First-principles data

crystal; space group; case; functional; remark; result; measured
PtS2Cl2; C2/m; -; HISS; doubtful; average electron effective mass 0.53 m₀; -
ZnSiPAs; I212121; substitutional tellurium impurity at the phosphorus site (TeP), 1 in 8; HSE06; doubtful: it includes the strain energy of another functional's geometry; substitution energy 1.79 eV; -
intermetallic Co3Pt5; P4/mmm; -; PBEsol; -; lowest optical phonon frequency at Γ (imaginary shown as negative) 54.27 cm^-1; -
Al7GaN7As; Pm; neutral aluminum-site vacancy (VAl) (site 1 of 7), 32-atom cell; PBEsol; doubtful: the moment doesn't fit the electron count, so bands are partly filled on this k-mesh; "calculated largest energy gap near the Fermi level 0.332 eV; calculated HOMO-LUMO energy gap ΔEHL 0.000 eV"; -
hafnium tin sulfide (Hf2SnS6); -; two-dimensional crystal; r²SCAN; -; CBM depth below vacuum 5.78 eV; -
vanadium silicide (V5Si3); I4/mcm; (101) face, 8.4 Å film; PBEsol; -; calculated band gap Eg 0.00 eV; bulk V5Si3 (I4/mcm): band gap 0 eV (metallic, no gap)
NbCuAl; I4mm; -; PBEsol; -; "density of electronic states g(E) within roughly 0.2 eV on either side of the Fermi level 0.438 states/eV per atom; average electron speed at the Fermi level 4.680 10⁵ m/s"; -
tetrataenite (FeNi); -; substitutional silicon impurity at the iron site (SiFe), 1 in 16; PBEsol; -; substitution energy -1.40 eV; -
intermetallic RhNi; I41/amd; -; PBEsol; -; atomic volume 12.0 Å³/atom; -
intermetallic Co5Pt3Ni6; P3m1; -; optB86b-vdW; doubtful: it includes the strain energy of another functional's geometry; E_form 0.07 eV per atom; -
intermetallic Ag3CuAl2 (110) surface; P4mm; 10.7 Å film; HSE06; -; density of electronic states g(E) within roughly 0.2 eV on either side of the Fermi level 0.258 states/eV per atom; -
intermetallic Co5Pd3 (11-20) surface; R3m; 3.9 Å film; PBEsol; -; "density of electronic states g(E) within roughly 0.2 eV on either side of the Fermi level 1.299 states/eV per atom; spin polarisation in the vicinity of the Fermi level -76.69 %; largest on-site spin moment 2.111 Bohr magnetons"; -